{"compound": "(111) surface of aluminum carrying 5.4 Cl per nm² on the terrace", "system": "etch step *AlCl + *Cl → AlCl2(g) (the Al is an adatom, and takes Cl from the terrace), 1.10 nm² cell", "method": "RPBE//r2SCAN+rVV10", "remark": "not checked against measurements; another form of the site takes a further ligand with no barrier", "energy change of the surface reaction up to the adsorbed products, without desorption [eV]": -0.46}
{"compound": "reaction CNH2* → NH2* + C* on N-terminated ε-TaN(10-11)", "method": "RPBE//rev-vdW-DF2", "remark": "not checked against measurements", "ΔrE for separately adsorbed species [eV]": -0.61}
{"compound": "F-covered Si(111)", "system": "reaction H(g) + F* → HF(g) (abstraction by a radical) at a surface Si atom, 1.15 nm² cell", "method": "RPBE//r2SCAN+rVV10", "remark": "not checked against measurements", "reaction energy after desorption of the gaseous product, relative to the separated reactants [eV]": -0.48}
{"compound": "reaction SiCl3N(CH3)2* → SiCl2N(CH3)2* + Cl* on Si-terminated ZrSi2(021) (axes c < a < b)", "method": "optB88-vdW//rev-vdW-DF2", "remark": "not checked against measurements", "ΔrE for separately adsorbed species [eV]": -1.33}